{"formula": "In3GaSn3", "sg": "P-1", "xc": "r²SCAN", "5s-projected local density of states at the Fermi level per eV per indium atom": 0.094, "5p-projected local density of states at the Fermi level per eV per indium atom": 0.35, "4s-projected local density of states at the Fermi level per eV per gallium atom": 0.086, "4p-projected local density of states at the Fermi level per eV per gallium atom": 0.36, "5s-projected local density of states at the Fermi level per eV per tin atom": 0.060, "5p-projected local density of states at the Fermi level per eV per tin atom": 0.42}
{"formula": "EuTiO3", "sg": "Pm-3m", "xc": "r²SCAN", "5d-projected local density of states at the Fermi level per eV per europium atom": 0.004, "4f-projected local density of states at the Fermi level per eV per europium atom": 1.24, "3d-projected local density of states at the Fermi level per eV per titanium atom": 0.060, "2p-projected local density of states at the Fermi level per eV per oxygen atom": 0.007}
{"formula": "Cu₈Al₂Ge", "sg": "C2/m", "xc": "r²SCAN", "3d-projected local density of states at the Fermi level per eV per copper atom": 0.088, "3p-projected local density of states at the Fermi level per eV per aluminum atom": 0.36, "4s-projected local density of states at the Fermi level per eV per germanium atom": 0.065, "4p-projected local density of states at the Fermi level per eV per germanium atom": 0.48}
{"formula": "Sc3AuO", "sg": "I4/mcm", "xc": "r²SCAN", "3d-projected local density of states at the Fermi level per eV per scandium atom": 0.34, "5d-projected local density of states at the Fermi level per eV per gold atom": 0.039, "2p-projected local density of states at the Fermi level per eV per oxygen atom": 0.010}
{"formula": "YNiZn₂", "sg": "Cmcm", "xc": "r²SCAN", "4d-projected local density of states at the Fermi level per eV per yttrium atom": 0.77, "3d-projected local density of states at the Fermi level per eV per nickel atom": 0.40, "3d-projected local density of states at the Fermi level per eV per zinc atom": 0.012}
{"formula": "FePt₅Ga₂", "sg": "Cmmm", "xc": "r²SCAN", "3d-projected local density of states at the Fermi level per eV per iron atom": 0.63, "5d-projected local density of states at the Fermi level per eV per platinum atom": 0.22, "4s-projected local density of states at the Fermi level per eV per gallium atom": 0.041, "4p-projected local density of states at the Fermi level per eV per gallium atom": 0.086}
{"formula": "Ti₂PtP₂", "sg": "P6₃/mmc", "xc": "r²SCAN", "3d-projected local density of states at the Fermi level per eV per titanium atom": 0.78, "5d-projected local density of states at the Fermi level per eV per platinum atom": 0.086, "3p-projected local density of states at the Fermi level per eV per phosphorus atom": 0.040}
{"formula": "BaSc₄S₆", "sg": "Cmcm", "xc": "r²SCAN", "5d-projected local density of states at the Fermi level per eV per barium atom": 0.11, "3d-projected local density of states at the Fermi level per eV per scandium atom": 0.98, "3p-projected local density of states at the Fermi level per eV per sulfur atom": 0.070}
{"formula": "La₂CuGaAl₆", "sg": "P4mm", "xc": "r²SCAN", "5d-projected local density of states at the Fermi level per eV per lanthanum atom": 0.39, "4f-projected local density of states at the Fermi level per eV per lanthanum atom": 0.10, "3d-projected local density of states at the Fermi level per eV per copper atom": 0.051, "4s-projected local density of states at the Fermi level per eV per gallium atom": 0.084, "4p-projected local density of states at the Fermi level per eV per gallium atom": 0.22, "3p-projected local density of states at the Fermi level per eV per aluminum atom": 0.16}
{"formula": "YCo2In", "sg": "Pmma", "xc": "r²SCAN", "4d-projected local density of states at the Fermi level per eV per yttrium atom": 0.58, "3d-projected local density of states at the Fermi level per eV per cobalt atom": 0.60, "5s-projected local density of states at the Fermi level per eV per indium atom": 0.022, "5p-projected local density of states at the Fermi level per eV per indium atom": 0.23}
{"formula": "SrRh2InSn", "sg": "P4/nmm", "xc": "r²SCAN", "4d-projected local density of states at the Fermi level per eV per strontium atom": 0.35, "4d-projected local density of states at the Fermi level per eV per rhodium atom": 0.42, "5s-projected local density of states at the Fermi level per eV per indium atom": 0.067, "5p-projected local density of states at the Fermi level per eV per indium atom": 0.46, "5s-projected local density of states at the Fermi level per eV per tin atom": 0.049, "5p-projected local density of states at the Fermi level per eV per tin atom": 0.33}
{"formula": "Zn₂CrN₃", "sg": "Cmc2₁", "xc": "r²SCAN", "3d-projected local density of states at the Fermi level per eV per zinc atom": 0.012, "3d-projected local density of states at the Fermi level per eV per chromium atom": 0.52, "2p-projected local density of states at the Fermi level per eV per nitrogen atom": 0.12}